Calculated properties

With r2SCAN+U, we obtain for triclinic Cr$_{5}$Ho$_{13}$Sb$_{6}$O$_{42}$ (space group P1) a G of 107 GPa and a Young modulus of 269 GPa. With r2SCAN, we obtain for Mg3Zr4NbN8 (space group R-3m) a difference in reflectivity between polarization directions at a wavelength of 555 nm of 15 points. With PBEsol, we obtain for orthorhombic HfZnN$_{2}$ (space group Pmc2$_{1}$) an average volume per atom of 13.2 Å3/atom. Calculations on tetragonal NbCrMnO$_{6}$ (space group P4$_{2}$nm) with r2SCAN yield a net magnetization of 0.00 Bohr magnetons per atom. Calculations on cubic PtCo$_{7}$ (331) (space group Fm$\bar{3}$m) with r2SCAN yield an E$_{surf}$ of 2.40 J/m². With r2SCAN, we obtain for ErTi2Pt9 (space group P4/mmm) a density of 17.86 g/cm^3, a ΔE vs. competing phases of -6 meV atom⁻¹ and an electronic DOS g(E$_{F}$) of 0.32 per eV per atom. Calculations on Pd3Au2Cd (space group P-3m1) with r2SCAN yield a calculated band gap of 0.00 eV. Calculations on tetragonal AlZn$_{2}$Hf (212) (space group P4/mmm) with PBEsol yield a work function φ of 4.06 eV. With r2SCAN, we obtain for orthorhombic PdBr$_{2}$ (space group Pnma) a density of 5.03 g/cm^3, a ΔE vs. competing phases of 15 meV atom⁻¹ and a cohesive energy of 2.67 eV atom⁻¹. Experimentally, PdBr2 (P21/c) has a cohesive energy of 2.47 eV per atom (heats of formation). Experimentally, PdBr2 (monoclinic P2_1/c, P21/c) has a density of 5.38 g/cm³. With PBEsol, we obtain for ThRu4As10P2 (space group C2/m) a bulk modulus B of 149 GPa. With r2SCAN, we obtain for rhombohedral ordered LiHf$_{0.5}$Ti$_{0.5}$RhGe$_{0.5}$Si$_{0.5}$ (space group R3m) (temperature: 300) a LTC in the direction of easiest heat flow at 300 K from the phonon Boltzmann equation at the r2SCAN level of 11.49 W m⁻¹ K⁻¹, an average lattice thermal conductivity κ$_{L}$ at 300 K without isotope scattering (Boltzmann transport equation, r2SCAN) of 10.91 W m⁻¹ K⁻¹, a four-phonon (4ph) share of scattering among the phonons responsible for heat transport at 300 K from the Peierls–Boltzmann equation in r2SCAN of 3.2 %, a cutoff MFP giving half of the total lattice thermal conductivity at 300 K by the BTE with the r2SCAN meta-GGA of 51.1 nm, a lattice thermal conductivity along the a axis at 300 K from the Boltzmann transport equation with r2SCAN of 11.49 W m⁻¹ K⁻¹ and a lattice thermal conductivity along the b axis at 300 K (BTE, r2SCAN) of 11.49 W m⁻¹ K⁻¹. Calculations on 1T-PtS$_{2}$ (space group P$\bar{3}$m1) with PBEsol, with the gap widened to HSE06's yield an electronic part of the relative permittivity after widening the bandgap to that of HSE06 of 17.6 and a static relative permittivity ε$_{r}$ with the bandgap opened to match HSE06 of 19.0.